Task: estimate the B1WC result for K₅CoPoO₂ [P4/mmm].
Answer: calculated gap between filled and empty levels 1.881 eV and largest spin moment on one atom 1.834 μB

Task: estimate the DFT (r2SCAN) result for La₂Cu₂Al₅Ga [Amm2].
Answer: volume 19 Å³/atom